Calculations on bare TaC(100) with adsorbed AlMe2Cl (not dissociated, surface concentration 0.78E14 cm-2) with r2SCAN+rVV10 (remark: this method missed its lab check) yield an adsorption energy relative to ½ [AlMe2Cl]2 of -1.71 eV.
Calculations on AlCl3 adsorbed on α-cristobalite SiO2(101) with 4.9 single silanols per nm² (coverage 0.61 per nm², intact) with rev-vdW-DF2//r2SCAN+rVV10 (remark: the same calculation in r2SCAN+rVV10 missed its lab check) yield an adsorption energy relative to ½ Al₂Cl₆ of -0.89 eV.
With ωB97M-V//r2SCAN+rVV10, we obtain for the reaction GaCl(g) → GaCl* (adsorption of a growth species) on clean AlN(0001) with a 2×2 Al-adatom reconstruction (cell cross-section 1.00 nm² parallel to the surface) (remark: not checked against measurements; includes a rearrangement of the surface) an adsorption energy E(surface + adsorbate) − E(surface) − E(free adsorbate) of -2.23 eV.
Calculations on AlCl3 adsorbed on graphite(0001) (coverage 0.77 per nm², intact) with rev-vdW-DF2//r2SCAN+rVV10 (remark: not checked against measurements) yield an adsorption energy relative to ½ Al₂Cl₆ of 0.11 eV.
Calculations on the reaction GaH(g) → GaH* (adsorption of a growth species) on GaN(101̄0) clean surface (cell cross-section 1.32 nm² parallel to the surface) with RPBE//r2SCAN+rVV10 (remark: not checked against measurements) yield an adsorption energy E(surface + adsorbate) − E(surface) − E(free adsorbate) of -1.85 eV.
Calculations on the surface-bound H atom on the Si-terminated PtSi(011) slab (axes b < a < c, 1.3 H atoms/nm², most stable site) with r2SCAN+rVV10 on rescaled rev-vdW-DF2 geometries (remark: the same calculation in rev-vdW-DF2 missed its lab check on pure metals; run without spin, though it may be magnetic) yield a chemisorption energy of hydrogen (reference: 0.5 H₂ gas, exothermic negative) of -0.79 eV.
With RPBE//r2SCAN+rVV10, we obtain for the reaction P2(g) → P2* (adsorption of a growth species) on clean Si(111)-2×2 adatom surface (cell cross-section 1.54 nm² parallel to the surface) (remark: not checked against measurements; a bond of the slab itself opens; includes a rearrangement of the surface) an adsorption energy E(surface + adsorbate) − E(surface) − E(free adsorbate) of -2.28 eV.
Calculations on one H2O molecule on free-standing monolayer 1H-WS2 with two S vacancies, one in each face and as close as they can be with HSE06-D3(BJ) on r2SCAN+rVV10 geometries (remark: r2SCAN+rVV10 missed its lab check on the few such cases measured; the molecule can also react with the sheet) yield a physisorption energy (negative if bound) of -0.238 eV.
With r2SCAN+rVV10, we obtain for AlCl₃ on clean Ni(111) (not dissociated, surface concentration 1.20E14 cm-2) (remark: this method missed its lab check; at best metastable, as a reacted form is lower in r2SCAN+rVV10) an adsorption energy relative to ½ Al₂Cl₆ of -1.50 eV.
With r2SCAN+rVV10 on rescaled rev-vdW-DF2 geometries, we obtain for atomic Cl on the stepped Ir(211) surface (1.4 Cl/nm², most stable site) (remark: the same calculation in rev-vdW-DF2 missed its lab check on pure metals) an adsorption energy (Cl taken from gaseous HCl minus ½ H2, negative if exothermic) of -1.83 eV.
With ωB97M-V//r2SCAN+rVV10, we obtain for AlMe2Cl adsorbed on bare amorphous HfO2 (coverage 0.84 per nm², intact) (remark: not checked against measurements; one small patch, and a learned potential made the glass) an adsorption energy relative to ½ [AlMe2Cl]2 of -2.67 eV.
Calculations on AlCl3 adsorbed on bare NiAl(110) (coverage 1.08 per nm², intact) with r2SCAN+rVV10 (remark: this method missed its lab check) yield an adsorption energy relative to ½ Al₂Cl₆ of -1.10 eV.
Calculations on atomic N on the Si-terminated tetragonal WSi2(112) surface (1.2 N/nm², most stable site) with r2SCAN+rVV10 on rescaled rev-vdW-DF2 geometries (remark: the same calculation in rev-vdW-DF2 missed its lab check on pure metals) yield a N adsorbate formation energy relative to NH₃(g) less 3/2 H₂(g) (negative means exothermic) of -0.06 eV.
With r2SCAN+rVV10 in VASP, we obtain for AlCl₃ on rutile TiO₂(110) with a chlorinated surface of 2.6 terminal and 2.6 bridging Cl per nm² (not dissociated, surface concentration 0.87E14 cm-2) (remark: not checked against measurements; depends on the slab's thickness) an adsorption energy relative to ½ Al₂Cl₆ of -1.06 eV.
With rev-vdW-DF2 on r2SCAN+rVV10 geometries, we obtain for one H2 molecule on free-standing monolayer h-BN with a single N vacancy (the relaxed defect's two sides differ, and one is called the upper) (remark: r2SCAN+rVV10 missed its lab check on the few such cases measured; the molecule can also react with the sheet) an adsorption energy (in its physisorption well on the upper side, negative if bound) of -0.064 eV.
With ωB97M-V//r2SCAN+rVV10, we obtain for AlMe2Cl adsorbed on hydroxylated MgO(111), with 13.1 bridging OH per nm² (coverage 1.09 per nm², intact) (remark: not checked against measurements) an adsorption energy relative to ½ [AlMe2Cl]2 of -1.36 eV.
With r2SCAN+rVV10, we obtain for AlMe2Cl on clean Nb(110) (not dissociated, surface concentration 0.81E14 cm-2) (remark: this method missed its lab check; at best metastable, as a reacted form is lower in r2SCAN+rVV10) an adsorption energy relative to ½ [AlMe2Cl]2 of -1.53 eV.
With RPBE, we obtain for BH₃ on clean NiSi(010) (Pnma setting, b the shortest axis) (not dissociated, surface concentration 0.89E14 cm-2) (remark: not checked against measurements; the thin slab distorts; the surface is metastable, as it has a lower form) an adsorption energy relative to ½ B₂H₆ of -0.42 eV.
Calculations on the reaction P2(g) → P2* (adsorption of a growth species) on clean (001) surface of GaAs in the β2(2×4) structure (cell cross-section 2.55 nm² parallel to the surface) with r2SCAN+rVV10 (remark: not checked against measurements) yield an adsorption energy E(surface + adsorbate) − E(surface) − E(free adsorbate) of -1.23 eV.
Calculations on AlCl3 adsorbed on Cu(100), with half a layer of Cl in fourfold hollows (c(2×2)) (not dissociated, surface concentration 0.99E14 cm-2) with r2SCAN+rVV10 (remark: not checked against measurements) yield an adsorption energy relative to ½ Al₂Cl₆ of 0.02 eV.
Calculations on one H2O molecule on free-standing pristine monolayer InSe with r2SCAN+rVV10 (remark: r2SCAN+rVV10 missed its lab check on the few such cases measured) yield a physisorption energy (negative if bound) of -0.159 eV.
With HSE06-D3//r2SCAN+rVV10, we obtain for AlCl₃/β-Si₃N₄(0001) with 6.0 OH and 6.0 NH per nm² (not dissociated, surface concentration 0.67E14 cm-2) (remark: not checked against measurements; the surface is metastable, as it has a lower form; a bond of the surface opens) an adsorption energy relative to ½ Al₂Cl₆ of -1.59 eV.
Calculations on the reaction GaCl(g) → GaCl* (adsorption of a growth species) on GaP(001)-(2×2):H (one H on each dimer, 1.18 nm² cell) with HSE06-D3(BJ)//r2SCAN+rVV10 (remark: not checked against measurements) yield an adsorption energy (negative if bound) of -0.92 eV.
With vdW-DF2, we obtain for AlMe2Cl adsorbed on bare Ru(0001) (coverage 0.99 per nm², intact) (remark: the same calculation in r2SCAN+rVV10 missed its lab check; at best metastable, as a reacted form is lower in r2SCAN+rVV10) an adsorption energy relative to ½ [AlMe2Cl]2 of -0.48 eV.
With ωB97M-V//r2SCAN+rVV10, we obtain for AlCl₃ adsorbed on the clean α-MoO₃(010) surface (not dissociated, surface concentration 0.77E14 cm-2) (remark: not checked against measurements) an adsorption energy relative to ½ Al₂Cl₆ of -0.33 eV.
Calculations on AlMe3 adsorbed on the bare (100) surface of TiC (not dissociated, surface concentration 0.82E14 cm-2) with rev-vdW-DF2 (remark: the same calculation in r2SCAN+rVV10 missed its lab check) yield an Ead with ½ E(Al2Me6) as the gas-phase reference of -1.24 eV.
With rev-vdW-DF2, we obtain for atomic P on the Al-terminated θ-CuAl2(001) surface (1.4 P atoms/nm², most stable site) (remark: this method missed its lab check on pure metals) a P adsorbate formation energy relative to PH₃(g) less 3/2 H₂(g) (negative means exothermic) of -1.44 eV.
With rev-vdW-DF2 on r2SCAN+rVV10 geometries, we obtain for one Ar atom on free-standing monolayer 1H-MoS2 with two neighbouring S vacancies in the upper face (remark: r2SCAN+rVV10 missed its lab check on the few such cases measured) an adsorption energy (in its physisorption well on the upper side, negative if bound) of -0.127 eV.
Calculations on an adsorbed O atom on IrAl(110) with mixed Al–Ir termination (2.0 O/nm², most stable site) with r2SCAN+rVV10 on rescaled rev-vdW-DF2 geometries (remark: the same calculation in rev-vdW-DF2 missed its lab check on pure metals) yield a ΔE_ads for H₂O(g) + * → O* + H₂(g) (negative if exothermic) of -0.41 eV.
Calculations on atomic N on the Si-terminated C54-TiSi2(111) surface (axes a < b < c, 1.5 N atoms/nm², most stable site) with BEEF-vdW on rescaled rev-vdW-DF2 geometries (remark: the same calculation in rev-vdW-DF2 missed its lab check on pure metals; the clean surface is partly reconstructed) yield a N adsorbate formation energy relative to NH₃(g) less 3/2 H₂(g) (negative means exothermic) of -0.26 eV.
Calculations on one He atom on free-standing monolayer 1H-MoS2 with two neighbouring S vacancies in the upper face with rev-vdW-DF2 on r2SCAN+rVV10 geometries (remark: r2SCAN+rVV10 missed its lab check on the few such cases measured) yield an adsorption energy (in its physisorption well on the upper side, negative if bound) of -0.021 eV.
Calculations on an adsorbed H atom on the Pd(100) surface (1.6 H/nm², most stable site) with rev-vdW-DF2 (remark: this method missed its lab check on pure metals) yield a chemisorption energy of hydrogen (reference: 0.5 H₂ gas, exothermic negative) of -0.47 eV.